Simulation summary

Crystal	Symmetry	Theory	net magnetic moment μ [μB/atom]
rhombohedral Sc4C2SCl	#166	DFT (r2SCAN)	0.0
triclinic KFeGe3O8	#2	r²SCAN+U	0.0